According to HSE06 on r2SCAN+rVV10 geometries, monolayer SnS2 on a polar monolayer of α-In2Se3-type Al2Se3 (1×1 on 1×1 cells, the polar layer strained to fit, the polar layer's dipole towards SnS2, which lies on its fourfold side) (remark: not checked against measurements; rough, as the gap is nearly or fully closed) has a ΔE_C (SnS2 − polar layer) of -2.134 eV and a conduction-band minimum (CBM) energy of SnS2, with the vacuum level below the polar layer set to zero of -6.875 eV.